Computed values

BaCa2SrTaNbO9 (P3m1) by AM05 (remark: doubtful: the cell and its end members may not have kept one structure) -> energy of mixing from Ba3SrTaNbO9 and Ca3SrTaNbO9 in the P3m1 structure 3.625 meV/atom